{"formula": "isolated neutral Ne–Fe diatomic system", "case": "lowest-lying state found, measured from the free-atom dissociation limit", "xc": "scalar-relativistic MP2", "remark": "not checked against measurements", "pair potential V(r) at r = 0.45 Å [eV]": 719.4, "pair potential V(r) at r = 0.5 Å [eV]": 514.3, "pair potential V(r) at r = 0.6 Å [eV]": 282.8, "pair potential V(r) at r = 0.7 Å [eV]": 169.7, "pair potential V(r) at r = 0.8 Å [eV]": 107.7, "pair potential V(r) at r = 0.9 Å [eV]": 69.29}
{"formula": "MgO", "sg": "Fm-3m", "case": "B on Mg's site next to B on Mg's site, in its lowest form at each charge", "xc": "HSE06 hybrid DFT", "remark": "the supercell may bias an open shell's anisotropy; not checked against measurements", "ΔE^f (q = -1, E_F = E_v, hydrostatic, ΔV/V_0 = -1.5%) [meV]": 166, "ΔE^f (q = -1, E_F = E_v, hydrostatic, ΔV/V_0 = +1.5%) [meV]": -170, "ΔE_f at -2% biaxial strain in the (001) plane, lowest-energy defect orientation, q = -1, E_F = E_VBM [meV]": -193, "ΔE_f at +2% biaxial strain in the (001) plane, lowest-energy defect orientation, q = -1, E_F = E_VBM [meV]": -573, "ΔE_form (-1% strain, uniaxial stress ∥ [110], q = -1, E_F at VBM, most stable orientation) [meV]": -156, "ΔE_form (+1% strain, uniaxial stress ∥ [110], q = -1, E_F at VBM, most stable orientation) [meV]": -177}
{"formula": "monoclinic HfO2", "sg": "P21/c", "case": "Sr on Hf's site next to interstitial H, net spin 0 μB at charge +1 and 1 μB at charge 0", "xc": "r2SCAN meta-GGA", "remark": "one charge is never the lowest (negative U); from an extrapolated curve; such values missed their lab check", "E_rel (q = +1, from the q = 0 geometry) [eV]": 4.46, "Huang–Rhys factor on the q = +1 potential energy surface, starting from the q = 0 structure": 120}
{"formula": "amorphous SiO2 containing one OH for every six silicon atoms (simulated as Si36O75H6)", "case": "reaction Si-O + H2O → Si-OH + H-O of one molecule with one Si-O bond, one bond chosen as representative, 1.61 Å long, coordination 4 O at the attacked Si and 2 Si at the leaving O, angle at that O 171°", "xc": "r2SCAN on r2SCAN+rVV10 geometries", "remark": "barely checked against measurements; the glass is a bond-switching model; probably about 0.2 eV too low, to judge by coupled cluster on molecules", "ΔE‡ (relative to the separated gas molecule and glass) [eV]": 1.34, "activation energy relative to the molecule's lowest-energy state next to the bond [eV]": 1.60}